Calculated properties

amorphous phase of InGaZnO₄ (270 K/ps quench), O atom (bonded to 1 In and 2 Ga; 3.03 Å from the defect) at interstitial H (charge +1; as a hydroxyl; nearest metals Zn at 2.4 Å, Zn at 2.6 Å, In at 2.7 Å, Ga at 3.0 Å and In at 3.0 Å) / HSE06 on r2SCAN geometries (remark: such values missed their lab check; a learned potential made the glass; includes a lasting rearrangement of the glass) / ¹⁷O quadrupolar coupling constant C_Q 5.42 MHz